First-principles data

| Crystal | Space group | Case | Functional | Remark | Defect formation enthalpy ΔH<sub>f</sub> [eV] |
|---|---|---|---|---|---|
| MgCd4SeTe4 | Cm | neutral Kr interstitial, 30-atom cell, from the pure elements | GGA-PBEsol | - | 2.5 |
| UMnO<sub>4</sub> | Imma, no. 74 | neutral manganese-on-uranium antisite defect (MnU), pure-element reservoirs, 24-atom supercell | r²SCAN | - | 7.0 |
| In<sub>5</sub>AlAs<sub>6</sub> | P31m, no. 157 | neutral indium vacancy (VIn) (site 1 of 2), pure-element reservoirs, 36-atom supercell | MS-PBEl | doubtful: it includes the strain energy of another functional's geometry | 3.3 |
| V<sub>5</sub>Co | Cmmm, no. 65 | neutral carbon in an interstitial position (C<sub>i</sub>), in the cobalt-rich limit, using a cell of 36 atoms | r²SCAN | - | -0.8 |
| Sn2Si3 | I-4m2 | neutral Sn-on-Si antisite (site 1 of 3), 30-atom cell, Si-rich | AM05 | doubtful: it includes the strain energy of another functional's geometry | -0.3 |
| In<sub>5</sub>GaP<sub>2</sub>Sb<sub>4</sub> | Pmm2, no. 25 | neutral indium vacancy (VIn) (site 5 of 5), pure-element reservoirs, 24-atom supercell | DFT-LDA | - | 2.7 |
| YInSe<sub>3</sub> | P3m1, no. 156 | neutral selenium vacancy (VSe) (next to 1 In), pure-element reservoirs, 35-atom supercell | r2SCAN+D3(BJ)-ATM | doubtful: it includes the strain energy of another functional's geometry | 2.2 |
| InGa<sub>5</sub>P<sub>3</sub>As<sub>3</sub> | Pmm2, no. 25 | neutral oxygen in an interstitial position (O<sub>i</sub>), pure-element reservoirs, 24-atom supercell | DFT-LDA | doubtful: it includes the strain energy of another functional's geometry | -2.0 |
| ordered Mg<sub>0.5</sub>Cd<sub>0.5</sub>Se<sub>0.25</sub>Te<sub>0.75</sub> | R3m, no. 160 | neutral tellurium vacancy (VTe) (site 3 of 3), pure-element reservoirs, 32-atom supercell | vdW-DF2 | doubtful: it includes the strain energy of another functional's geometry | 1.8 |
| ordered In<sub>0.25</sub>Ga<sub>0.75</sub>N | P-4m2, no. 115 | neutral indium vacancy (VIn), pure-element reservoirs, 32-atom supercell | GGA-PBEsol | - | 5.9 |
| AuAg2 | I4/mmm | neutral Ag vacancy, 27-atom cell, Au-rich | r²SCAN | - | 0.6 |
| ordered In<sub>0.5</sub>Ga<sub>0.5</sub>P<sub>0.375</sub>As<sub>0.625</sub> | P3m1, no. 156 | neutral interstitial gallium (Ga<sub>i</sub>), pure-element reservoirs, 48-atom supercell | r²SCAN | - | 2.3 |